First-principles data

crystal; symmetry; system; functional; remark; result
Pd3Tl2Se2; R-3m; r2SCAN structure; r2SCAN + spin-orbit coupling + Boltzmann transport with a constant mean free path; not checked against measurements; "[ρ(B) − ρ(0)]/ρ(0) (orbital, B ⊥ J, mean of three axes, Bλ = 100 T nm) 2.4 %; [ρ(B) − ρ(0)]/ρ(0) (orbital, B ⊥ J, mean of three axes, Bλ = 1000 T nm) 76 %; longitudinal orbital magnetoresistance Δρ/ρ at Bℓ = 100 T nm, averaged over three axes 1.1 %; longitudinal orbital magnetoresistance Δρ/ρ at Bℓ = 1000 T nm, averaged over three axes 27 %"
monoclinic (P21/c) ZrO2 with Y on 6.25% of the cation sites and compensating vacancies on 1.56% of the O sites; -; clamped to the polar phase's (111) plane at +3% biaxial strain, in its own lowest orientation, one quasi-random Zr30Y2O63 cell; r2SCAN; not checked against measurements; computed band gap (counting any defect levels) 4.20 eV
Si2N2O film on the Si(001) substrate; -; mean line of the regular Si atoms inside the amorphous Si2N2O in a stack; HSE06 ΔSCF; "one small model of the interface; the frozen core made Si's shifts 12% too large in test molecules; includes this model's interface dipole"; Si 2p BE shift (reference: mean Si⁰ peak position inside the Si layer) 2.82 eV
gas-phase reaction InMe3(NH3) → InMe3 + NH3; -; -; ωB97M-V//PBE0-D3(BJ) in PySCF; this method missed its lab check; ΔH_diss(298 K) of the bond 61.1 kJ mol⁻¹
electron-induced cleavage of a free GaH(NH2)2 molecule into neutral GaH(NH2), the NH2⁺ fragment ion and 2 outgoing electrons; -; -; CCSD(T)//ωB97X-D3(BJ); not checked against measurements; thermochemical onset at 0 K 15.06 eV
gas-phase reaction GeCl4 + NH3 → GeCl3(NH2) + HCl; -; -; CCSD(T)//PBE0-D3(BJ); not checked against measurements; reaction enthalpy change, ΔH_rxn (298 K) 33.1 kJ mol⁻¹
the hcp Ru(0001) / fluorite PtAl2(110) junction; -; listed from the bottom up, matched at 15:4 surface cells, strained by up to 1.5%, close-packed rows parallel; PBEsol + spin-orbit coupling + Landauer transport; "the same calculation in r2SCAN missed its lab check on sharp joins of pure metals; an idealized interface; a lower structure may exist"; "specific resistance 1.65 fΩ m²; ⟨R⟩ for electrons impinging from the bottom Ru lead 75.9 %; mean reflection probability, electrons incident from upper PtAl2 54.6 %; area-normalized Landauer conductance 0.3947 ×10¹⁵ S/m²"
low quartz (SiO2); -; interstitial B (B(i)), charge +3, atom: O with 1 B at 1.51 Å and 2 Si at 1.74 to 1.77 Å, 1.5 Å from the defect; r2SCAN; -; "net Bader charge on O in the ground state -1.62 e; Bader charge difference Δq of O (defective minus pristine crystal) 0.00 e"